Simulation summary

formula & symmetry & system & method & remark & ΔE_sub [eV] \\
\hline
PtPd3Al3Si & #146 & Ga-on-Pt substitution, 1 of 4 replaced & MACE-MPA-0 (machine-learned potential) & - & 2.6 \\
Ti3ZnN & #63 & C-on-N substitution, 1 of 6 replaced & r2SCAN & - & 2.0 \\
Nb2AlC MAX phase & P63/mmc & O substituting for C, 1 in 8 & r2SCAN & - & -1.5 \\
hcp Al & - & substitutional Hg impurity, 1 of 48 replaced & r2SCAN & - & 0.9 \\
AgHg2GaTe4 & #121 & Sb-on-Te substitution, 1 of 16 replaced & WC & doubtful: it includes the strain energy of another functional's geometry & 0.8 \\
orthorhombic Sb2S3 & - & Zr-on-Sb substitution (3-fold site), 1 of 16 replaced & optB86b-vdW & doubtful: it includes the strain energy of another functional's geometry & -2.9 \\
MoP2 & #36 & In-on-Mo substitution, 1 of 12 replaced & optB88-vdW & doubtful: it includes the strain energy of another functional's geometry & 4.3 \\
Ti4AuIn3 & #123 & Al-on-In substitution (site 2 of 2), 1 of 12 replaced & r²SCAN+SOC & doubtful: it includes the strain energy of another functional's geometry & -0.2 \\